With GGA-PBE, we obtain for alpha-cristobalite SiO2 [P41212] (-1.5% uniaxial strain along [001], other dimensions held) a lowest zone-center optical phonon frequency (negative if imaginary) of 54.60 cm-1. Calculations on CuO [P63mc] with SevenNet-l3i5 (machine-learned potential) (remark: doubtful: it relaxed to a cell whose proportions differ from the given one's by over 8%) yield a lowest zone-center optical phonon frequency (negative if imaginary) of 50.05 cm-1. Calculations on MnSb2Se4 [C2/m] (spins ferromagnetic) with LDA yield a largest on-site spin moment of 4.135 μB. With PBE+U, we obtain for EuNi$_9$In$_2$ [#127] a volume of 14 Å3/atom.